compound  symmetry  method  result  experiment
chalcopyrite lithium indium telluride  -  r2SCAN+rVV10  crystallographic density D_x 4.79 g/cc; energy relative to the most stable decomposition products -46 meV atom⁻¹; cohesive energy per atom 3.07 eV per atom  density = 4.87 g/cm³ (tetragonal)
tetragonal PdSi₃Sr  P4/nmm, No. 129  r2SCAN  crystallographic density D_x 4.97 g/cc; cohesive energy per atom 4.43 eV per atom; electronic density of states at the Fermi level N(E_F) 0.436 per eV per atom  -
orthorhombic H₂Si  Cmcm, No. 63  r2SCAN+rVV10  crystallographic density D_x 1.29 g/cc; energy relative to the most stable decomposition products 34 meV atom⁻¹; cohesive energy per atom 3.13 eV per atom  -
monoclinic FeRbSe₂  C2/c, No. 15  r2SCAN+rVV10  crystallographic density D_x 4.28 g/cc; energy relative to the most stable decomposition products -57 meV atom⁻¹; cohesive energy per atom 3.72 eV per atom  -
hexagonal CuZn₃  P6₃/mmc, No. 194  r2SCAN  crystallographic density D_x 8.22 g/cc; energy relative to the most stable decomposition products -3 meV atom⁻¹; cohesive energy per atom 2.17 eV per atom; electronic density of states at the Fermi level N(E_F) 0.20 per eV per atom  -
NiAs-type aluminum arsenide  P6₃/mmc, No. 194  r2SCAN  crystallographic density D_x 4.68 g/cc; energy relative to the most stable decomposition products 318 meV atom⁻¹; cohesive energy per atom 3.54 eV per atom; electronic density of states at the Fermi level N(E_F) 0.14 per eV per atom  AlAs (zincblende, F-43m): density = 3.76 g/cm³, cohesive energy = 774 kJ/mol (heat of atomization at 298 K, from thermochemical data)
orthorhombic Ag₂CdO₄Si  Pna2₁, No. 33  r2SCAN+rVV10  crystallographic density D_x 6.36 g/cc; energy relative to the most stable decomposition products 47 meV atom⁻¹; cohesive energy per atom 4.50 eV per atom  -
tetragonal AlAuGeSe₄  I-4, No. 82  r2SCAN+rVV10  crystallographic density D_x 5.96 g/cc; energy relative to the most stable decomposition products 38 meV atom⁻¹; cohesive energy per atom 3.66 eV per atom  -